compound & symmetry & case & method & remark & result \\
\hline
HfZr$_3$S$_8$ & #21 & - & PBE & doubtful & harmonic mean of the directional hole effective masses 0.747 m_0 \\
Cu2InGaO4 & P-3m1 & - & WC & doubtful & harmonic mean of the directional hole effective masses 3.250 m_0 \\
lithium gallium oxide & #123 & - & PBEsol+D3(BJ) & - & harmonic mean of the directional hole effective masses 1.169 m_0 \\
Li$_4$AgBr$_5$ & #139 & - & PBE & - & harmonic mean of the directional hole effective masses 0.519 m_0 \\
TiHfO$_4$ & #65 & biaxially strained by -0.8% in the (001) plane & LDA & - & harmonic mean of the directional hole effective masses 1.835 m_0; total energy per atom referenced to zero strain 2.030 meV/atom; mean biaxial stress (tension positive) -3.327 GPa \\
Sc$_2$Ge$_2$Te$_5$ & #164 & - & vdW-DF-cx & - & harmonic mean of the directional hole effective masses 0.709 m_0 \\
Sc$_2$SeTe$_2$ & - & 2D form, ε$_{yy}$ = +2.4%, other strain components zero, y in-plane and ⊥ shortest lattice vector & GLLB-SC & - & harmonic mean of the directional hole effective masses 0.238 m_0 \\
SnZnSe$_2$ & #187 & - & r²SCAN+rVV10 & - & harmonic mean of the directional hole effective masses 0.411 m_0 \\
cubic BaTiO3 & Pm-3m & -1.2% biaxial strain in the (001) plane & PBEsol & doubtful & harmonic mean of the directional hole effective masses 1.152 m_0 \\
MgTeO & #146 & - & r2SCAN & - & harmonic mean of the directional hole effective masses 0.626 m_0 \\
LiInPI & R3m & - & GLLB-SC & doubtful & harmonic mean of the directional hole effective masses 0.405 m_0 \\
Ge$_2$Sn$_3$SiN$_8$ & #6 & biaxially strained by -0.75% in the (100) plane & PBE & doubtful & harmonic mean of the directional hole effective masses 1.995 m_0 \\